Computed values

NaScS$_2$ [P$\bar{3}$m1] by PET-OMat-S (machine-learned potential) -> VRH shear modulus G 30.34 GPa, Hill-averaged Young's modulus 75.93 GPa, C11 108.5 GPa, C12 34.11 GPa, C13 19.31 GPa, C33 98.06 GPa
cubic KTaO$_3$ by PBEsol -> VRH shear modulus G 129.3 GPa, Hill-averaged Young's modulus 320.5 GPa, C11 459.4 GPa, C12 77.64 GPa, C44 99.18 GPa [experimental value: shear modulus 124 GPa, Young's modulus 316 GPa, C11 393.6 GPa, C12 103 GPa (cubic, single crystal, 298 K), C44 107.1 GPa]
Ba$_2$TiSnSe$_6$ [Fm$\bar{3}$m] by HSE06 -> VRH shear modulus G 24.46 GPa, Hill-averaged Young's modulus 64.10 GPa, C11 88.53 GPa, C12 40.21 GPa, C44 24.66 GPa, Poisson's ratio (Voigt–Reuss–Hill average) 0.310
W2Nb2GeSi7 [P4mm] by PET-MAD-S 1.6 (machine-learned potential) -> VRH shear modulus G 159.6 GPa, Hill-averaged Young's modulus 367.5 GPa, C11 319.1 GPa, C12 95.13 GPa, C13 81.82 GPa, C33 434.1 GPa
CsKRbIrH6 [F-43m] by BEEF-vdW -> VRH shear modulus G 10.87 GPa, Hill-averaged Young's modulus 28.15 GPa, highest Γ-point phonon frequency of the simulation cell 1952 cm^-1, Poisson's ratio (Voigt–Reuss–Hill average) 0.294, aggregate compressional wave velocity V$_P$ 2.943 km/s, transverse acoustic velocity v$_T$ in polycrystalline form 1.589 km/s
B2AsP [Cm] by PET-OMAD-S (machine-learned potential) -> VRH shear modulus G 119.7 GPa, Hill-averaged Young's modulus 284.2 GPa, highest Γ-point phonon frequency of the simulation cell 752.4 cm^-1, BP–BAs mixing energy (P63mc endmembers as reference) 14.74 meV atom⁻¹, Poisson's ratio (Voigt–Reuss–Hill average) 0.187, calculated Vickers hardness (empirical relation) 18.08 GPa
Hf$_2$TiTaN [P4/mmm] by SevenNet-0 (machine-learned potential) -> VRH shear modulus G 49.46 GPa, Hill-averaged Young's modulus 133.4 GPa, C11 259.6 GPa, C12 108.8 GPa, C13 105.9 GPa, C33 179.5 GPa
YPtSn [P6$_3$mc] by SevenNet-l3i5 (machine-learned potential) -> VRH shear modulus G 31.86 GPa, Hill-averaged Young's modulus 85.66 GPa, C11 161.0 GPa, C12 107.4 GPa, C13 60.81 GPa, C33 99.18 GPa
EuSnSeTe [R$\bar{3}$m] by PET-OMat-S (machine-learned potential) -> VRH shear modulus G 20.48 GPa, Hill-averaged Young's modulus 52.55 GPa, C11 65.14 GPa, C12 23.53 GPa, C13 32.13 GPa, C33 56.67 GPa
AlPd$_2$Ga [Cmcm] by PET-OMat-S (machine-learned potential) -> VRH shear modulus G 36.92 GPa, Hill-averaged Young's modulus 101.7 GPa, Poisson's ratio (Voigt–Reuss–Hill average) 0.377, aggregate compressional wave velocity V$_P$ 4.639 km/s, transverse acoustic velocity v$_T$ in polycrystalline form 2.063 km/s, Debye temperature (elastic) 282.2 K
SrCaS$_2$O$_8$ [R$\bar{3}$] by SevenNet-0 (machine-learned potential) -> VRH shear modulus G 23.04 GPa, Hill-averaged Young's modulus 60.27 GPa, C11 86.62 GPa, C12 47.36 GPa, C13 37.14 GPa, C33 63.36 GPa
V3Ir5 [Amm2] by PET-OMat-S (machine-learned potential) -> VRH shear modulus G 143.6 GPa, Hill-averaged Young's modulus 368.1 GPa, Poisson's ratio (Voigt–Reuss–Hill average) 0.282, aggregate compressional wave velocity V$_P$ 5.350 km/s, transverse acoustic velocity v$_T$ in polycrystalline form 2.950 km/s, Debye temperature (elastic) 406.0 K